Computed values

When an inhibitor layer of ethanol (bound by EtOH → C2H5O* + ½ H2) on pristine (100) surface of TiN (1.78 nm² supercell) is calculated with optB88-vdW//r2SCAN+rVV10 (remark: r2SCAN+rVV10 missed its lab check on layers' densities and losses), the saturation coverage (until sites run out or further molecules gain over 0.9 eV less than the first) is 6.7 molecules per nm².

We ran rev-vdW-DF2//r2SCAN+rVV10 on an inhibitor layer of acetylacetone (enol) (bound by Hacac → C5H7O2* + ½ H2) on Mo(110) (clean surface) (1.54 nm² supercell) (remark: r2SCAN+rVV10 missed its lab check on layers' densities and losses; this form may be reached only by further steps) and found that its saturation coverage (until sites run out or further molecules gain over 2.0 eV less than the first) is 3.3 molecules per nm².

When an inhibitor layer of acetylacetone (enol) (bound by Hacac → C5H7O2* + ½ H2) on Ru(0001) (clean surface) (1.57 nm² supercell) is calculated with RPBE//r2SCAN+rVV10 (remark: r2SCAN+rVV10 missed its lab check on layers' densities and losses), the saturation coverage (until sites run out or further molecules gain over 1.9 eV less than the first) is 3.2 molecules per nm².

We ran ωB97M-V//r2SCAN+rVV10 on an inhibitor layer of benzoic acid (bound by PhCOOH + OH* → C7H5O2* + H2O) on methylated amorphous SiO2 with 2.8 × 10¹⁴ Si-CH3/cm² and 1.4 × 10¹⁴ OH/cm² (SiOCH model) (1.45 nm² supercell) (remark: r2SCAN+rVV10 missed its lab check on layers' densities and losses; another form might fill its gaps; one patch of a glass that a learned potential made; the slab may have a lower form; this layer may not form) and found that its saturation coverage (until sites run out or further molecules gain over 0.6 eV less than the first) is 0.7 molecules per nm².

When an inhibitor layer of diethyl sulfide (bound by Et2S → C4H9S* + ½ H2) on Cu(111) (clean surface) (1.48 nm² supercell) is calculated with r2SCAN+rVV10 (remark: this method missed its lab check on layers' densities and losses; the full layer is unfavourable at 200 °C and 100 Pa), the saturation coverage (until sites run out or further molecules gain over 0.5 eV less than the first) is 2.7 molecules per nm².

When an inhibitor layer of octylphosphonic acid (bound by OctPO3H2 → PC8H18O3* + ½ H2) on W(110) (clean surface) (1.48 nm² supercell) is calculated with optB88-vdW//r2SCAN+rVV10 (remark: r2SCAN+rVV10 missed its lab check on layers' densities and losses; its electronic state is in doubt), the saturation coverage (until sites run out or further molecules gain over 2.0 eV less than the first) is 5.4 molecules per nm².

We ran rev-vdW-DF2//r2SCAN+rVV10 on an inhibitor layer of (dimethylamino)trimethylsilane (bound by SiMe3(NMe2) → SiMe3(NMe2)*) on amorphous Al2O3 with 7.2 F per nm² (1.11 nm² cell) (remark: r2SCAN+rVV10 missed its lab check on layers' densities and losses; one more molecule would fit; one patch of a glass that a learned potential made; the slab has a lower form) and found that its saturation coverage (until sites run out or further molecules gain over 0.5 eV less than the first) is 0.9 molecules per nm².

When an inhibitor layer of methoxytrimethylsilane (bound by SiMe3(OMe) + H* → SiC3H9* + CH4O) on a-HfO2 (6.7 OH/nm²) (1.19 nm² supercell) is calculated with optB88-vdW//r2SCAN+rVV10 (remark: r2SCAN+rVV10 missed its lab check on layers' densities and losses; one patch of a glass that a learned potential made), the saturation coverage (until sites run out or further molecules gain over 0.5 eV less than the first) is 3.3 molecules per nm².

When an inhibitor layer of pyridine (bound by pyridine + H* → C5H6N*) on a-TiO2 (4.1 OH/nm²) (1.46 nm² supercell) is calculated with ωB97M-V//r2SCAN+rVV10 (remark: r2SCAN+rVV10 missed its lab check on layers' densities and losses; one more molecule would fit; one patch of a glass that a learned potential made), the saturation coverage (until sites run out or further molecules gain over 0.5 eV less than the first) is 1.4 molecules per nm².

We ran ωB97M-V//r2SCAN+rVV10 on an inhibitor layer of 1,2,4-triazole (bound by triazole + NH2* → C2H2N3* + NH3) on a-Si3N4 slab terminated by NH2 (4.3 nm⁻²) and NH (4.3 nm⁻²) (1.16 nm² supercell) (remark: r2SCAN+rVV10 missed its lab check on layers' densities and losses; one patch of a glass that a learned potential made; the slab has a lower form; this layer may not form) and found that its saturation coverage (until sites run out or further molecules gain over 0.6 eV less than the first) is 4.3 molecules per nm².